| Crystal | Symmetry | Case | Method | Remark | Result |
|---|---|---|---|---|---|
| CoK2Pd2S4 | Fmmm, #69 | AFM, alternating (100) planes | OFR2 | - | magnetization M 0.00 Bohr magnetons per atom |
| S7Sn3TeTi | P3m1, #156 | - | rev-vdW-DF2 | - | E_f -0.64 eV atom⁻¹ |
| Al3AuO6 | P-1, #2 | external pressure of 6 GPa | rev-vdW-DF2 | - | calculated VBM–CBM gap 1.90 eV |
| V2CoIrSi2 | P-4m2 | - | SevenNet-0 (machine-learned potential) | without LO-TO splitting | highest optical phonon frequency at Γ 354 cm-1 |